DFT results

| Crystal | Space group | System | Method | Mean outward shift of the defect site's first shell of neighbours [Å] | Largest shift of a host atom [Å] |
|---|---|---|---|---|---|
| Zr6TiBi2 | No. 157 | neutral Bi vacancy, 27-atom supercell | DFT (r2SCAN) | -0.084 | 0.350 |
| La3Pt7Ag2 | No. 12 | neutral La vacancy (16-fold site), 36-atom supercell | DFT (r2SCAN) | -0.096 | 1.392 |
| Ni2PO5 | No. 70 | neutral Ni vacancy, 32-atom supercell | DFT-PBEsol | 0.114 | 0.298 |
| Zr2Al2Si2C5 | No. 166 | neutral Al vacancy, 33-atom supercell | DFT (r2SCAN) | 0.022 | 0.220 |